DFT results

We ran HISS on the (100) surface of InGa3 (I4/mmm) (6.1 Å film) and found that its computed band gap is 0.00 eV.
We ran OFR2 on monoclinic GaAgCa2N (P2_1/m, monoclinic) and found that its computed band gap is 0.00 eV.
We ran DFT-HSE06 on an orthorhombic Si2CSn(100) slab (Fmm2, orthorhombic) (5.5 Å thick film) and found that its computed band gap is 0.76 eV.
When a tetragonal Bi4Ni(101) slab (P4/nbm, tetragonal) (9.0 Å thick film) is calculated with v2-sregTM, the computed band gap is 0.00 eV.
We ran DFT-HSE06 on a rhombohedral Ti2MgC(11-20) slab (R3m, rhombohedral) (7.7 Å thick film) and found that its computed band gap is 0.00 eV.
We ran DFT-HSE06 on the (110) surface of CdCN2 (I-42d) (10.3 Å film) and found that its computed band gap is 3.49 eV.
We ran DFT-PBEsol on rhombohedral Ni9CaSr2 (R3m, rhombohedral) and found that its computed band gap is 0.00 eV.
When hexagonal YH3O3 is calculated with N12-SX, the computed band gap is 5.67 eV.
We ran DFT-PBEsol on the (11-20) surface of RbLiRhF6 (P312) (7.9 Å film) and found that its computed band gap is 0.00 eV.
When a trigonal Zn2CdSe3(10-10) slab (P31m, trigonal) (6.1 Å thick film) is calculated with HSE12s+SOC, the computed band gap is 2.84 eV.
When an orthorhombic Pb3SeTe2(010) slab (Pmmn, orthorhombic) (9.5 Å thick film) is calculated with HSE12, the computed band gap is 1.38 eV.
When a tetragonal AlZn2MgCa(100) slab (I-4m2, tetragonal) (12.6 Å thick film) is calculated with DFT-r2SCAN, the computed band gap is 0.00 eV.
We ran DFT-HSE06 on the (001) surface of CoPt2 (I41/amd) (5.7 Å film) and found that its computed band gap is 0.00 eV.
When a hexagonal HfSc2B6(10-10) slab (P6/mmm, hexagonal) (14.1 Å thick film) is calculated with HSE12, the computed band gap is 0.00 eV.
We ran r²SCAN+rVV10+SOC on NiTe (R3m) and found that its computed band gap is 0.00 eV.
When monoclinic Sn4CuCo3Ag2Ni6 (Cm, monoclinic) is calculated with DFT-HSE06, the computed band gap is 0.00 eV.
When orthorhombic SnGeTe2 (Cmcm, orthorhombic) is calculated with DFT-HSE06, the computed band gap is 0.00 eV.
We ran DFT-HSE06 on a tetragonal AuRhMg2(110) slab (P4/mmm, tetragonal) (6.9 Å thick film) and found that its computed band gap is 0.00 eV.
When a hexagonal Zr4C2TeSe(11-20) slab (P-6m2, hexagonal) (6.9 Å thick film) is calculated with DFT (LDA), the computed band gap is 0.00 eV.
We ran HISS on an orthorhombic PdBaCl4(010) slab (Pbcn, orthorhombic) (12.4 Å thick film) and found that its computed band gap is 4.03 eV.
We ran DFT-PBEsol on a cubic MnW2Ti(110) slab (F-43m, cubic) (6.5 Å thick film) and found that its computed band gap is 0.00 eV.
When monoclinic CuRh5 (C2/m, monoclinic) is calculated with vdW-DF-C09, the computed band gap is 0.00 eV.
When a two-dimensional structure of rhombohedral WSTe (R3m, rhombohedral) (N = 2 layers) is calculated with HSE06+D3, the computed band gap is 1.10 eV.
When a (001) thin film of GaAg6Au5 (t_film ≈ 12 Å, surface ∥ parent {110}_tet, Cd replacing the outermost Ag) is calculated with HSEsol, the computed band gap is 0.00 eV.